orthorhombic Nb2WTiO8 [Cmmm], (100)-oriented surface, 3.4 Å film by HSEsol (remark: doubtful: it includes the strain energy of another functional's geometry) => specific surface energy 1.5 J m-2
Zr2Sn [I4/mmm], (100) surface, 9.3 Å film by DFT-r2SCAN => specific surface energy 1.9 J m-2
tetragonal FeRh2Ge [I4/mmm], (100)-oriented surface, 4.0 Å film by PBEsol+SOC => specific surface energy 2.1 J m-2
hexagonal IrCu3 [P63/mmc], (10-10)-oriented surface, 4.5 Å film by r2SCAN+D3(BJ) => electron work function 5.0 eV
rhombohedral Pb2CdSn2S5 [R-3m] by DFT-PBEsol => mean atomic volume 24 Å3/atom
orthorhombic Ba2SrRuO5 [Immm] by SevenNet-0 (machine-learned potential) => mean atomic volume 17 Å3/atom
HfMoN2 [P-6m2], neutral Mo interstitial, 32-atom cell by DFT-PBEsol => maximum atomic displacement in the host lattice 1.180 Å
tetragonal RuRh3 [P4/mmm], (110)-oriented surface, 5.7 Å film by DFT-PBEsol => mean density of states in a window of roughly ±0.2 eV centred on E_F 1.445 states/eV per atom
cubic W3Ni2N [P4132], phosphorus-on-nitrogen substitution, 1 in 4 by HISS => mean density of states in a window of roughly ±0.4 eV centred on E_F 0.385 states/eV per atom
Nb5W4Mo [P4/mmm], (101) surface, 6.3 Å film by DFT-HSE06 => electron work function 3.9 eV
tetragonal Nb5Pd4As4 [I4/m] by vdW-DF2 (remark: doubtful: it includes the strain energy of another functional's geometry) => formation energy per atom -0.2 eV atom⁻¹
hexagonal CaPtP [P-6m2], silver-on-platinum substitution, 12.5% Ag by DFT-r2SCAN => lattice constant a 4.069 Å, lattice constant c 4.201 Å, average distance from the impurity site to the 3 nearest atoms 2.452 Å, change in average atomic volume 0.657 %
rhombohedral Hf3NbN4 [R-3m] by DFT-r2SCAN (remark: doubtful) => mean density of states in a window of roughly ±0.4 eV centred on E_F 0.328 states/eV per atom
triclinic CdAl2S3Se [P1], phosphorus-on-selenium substitution, 1 in 5 by DFT-r2SCAN => total spin moment per cell 1 Bohr magnetons, maximum site-projected spin moment 0.480 Bohr magnetons
triclinic CuCoCl3I [P1] by DFT-HSE06 => maximum site-projected spin moment 2.594 Bohr magnetons
orthorhombic SnSi13 [Imm2], neutral silicon monovacancy (site 4 of 7), 28-atom cell by DFT (LDA) => theoretical E_gap (HOMO-LUMO) 0.000 eV
orthorhombic La2PtGe3 [Pmm2], calcium-on-lanthanum substitution (next to 8 Ge and 4 Pt), 1 in 8 by WC => mean density of states in a window of roughly ±0.4 eV centred on E_F 0.460 states/eV per atom
tetragonal Hf2Ti4In2C [I4/mmm], (101)-oriented surface, 14.7 Å film by PET-OMAD-S (machine-learned potential) => specific surface energy 1.6 J m-2
Ba2In2O5 [C2/c], Zn substituting for In, 1 in 8 by DFT-PBEsol (remark: doubtful: this method may have relaxed the cell to another structure than the given one) => total spin moment per cell 0.499 Bohr magnetons, maximum site-projected spin moment 0.149 Bohr magnetons
Mg4Y3Cu2, slab model of the (001) surface, about 8 Å thick (on the ordered crystal's own axes), with La for the outermost Y by DFT-PBEsol (remark: doubtful) => mean density of states in a window of roughly ±0.2 eV centred on E_F 0.754 states/eV per atom
orthorhombic MgAgLa4HgSn [Pmmm] by DFT-r2SCAN => mean interatomic distance between silver and its 14 nearest neighbouring atoms 3.609 Å
tetragonal Ti4Ta3VN4 [I4mm] by DFT-PBEsol => mean atomic volume 12 Å3/atom
hexagonal MgV4GaC2 [P-6m2], neutral carbon monovacancy, 32-atom cell by HSE12s => mean density of states in a window of roughly ±0.4 eV centred on E_F 0.528 states/eV per atom
Ti4GeC2P [P-6m2], neutral Ti vacancy (site 1 of 2), 32-atom cell by DFT-PBEsol => mean density of states in a window of roughly ±0.4 eV centred on E_F 0.449 states/eV per atom
tetragonal MgHf2In3 [P4/mmm], (110)-oriented surface, 6.6 Å film by DFT (LDA) (remark: doubtful) => mean density of states in a window of roughly ±0.2 eV centred on E_F 0.795 states/eV per atom
hexagonal YTlSeTe [P-6m2], (11-20)-oriented surface, 10.5 Å film by DFT-PBEsol => CBM depth below vacuum 3.2 eV
YPd3Au4 [C2/m] by DFT-HSE06 => mean density of states in a window of roughly ±0.4 eV centred on E_F 0.365 states/eV per atom
tetragonal ordered CdS0.8Te0.2 [I-4m2], iodine-on-tellurium substitution, 1 in 5 by SOGGA11 => theoretical largest E_g near the Fermi energy 1.663 eV, theoretical E_gap (HOMO-LUMO) 0.000 eV [experimental value: CdS0.8Te0.2 (alloy): optical gap = 2.0 eV (film, direct allowed transition, Tauc plot)]
hexagonal ordered TaAs0.4P0.6 [P-6m2], boron-on-phosphorus substitution (site 2 of 2), 1 in 9 by DFT-HSE06 => mean density of states in a window of roughly ±0.4 eV centred on E_F 0.265 states/eV per atom
orthorhombic K5H4F [Immm], (100)-oriented surface, 7.8 Å film by DFT-r2SCAN => ionization potential 3.6 eV
tetragonal VTaNbC3 [I4mm] by DFT-PBEsol => mean density of states in a window of roughly ±0.2 eV centred on E_F 0.416 states/eV per atom
B20 CoSi [P213], Be substituting for Si, 25% Be by DFT-r2SCAN => total spin moment per cell 2.057 Bohr magnetons, maximum site-projected spin moment 0.649 Bohr magnetons